{"formula": "MoW2Si6", "sg": "C222", "case": "(010) in-plane biaxial strain of -3.6%", "xc": "PET-OMat-S (machine-learned potential)", "strain energy [meV atom⁻¹]": 54.28, "mean in-plane stress σ∥ (positive = tensile) [GPa]": -18.70}
{"formula": "Ti2SiGe", "sg": "Pmmm", "case": "(001) in-plane biaxial strain of -0.75%", "xc": "PBEsol", "remark": "doubtful", "strain energy [meV atom⁻¹]": 1.765}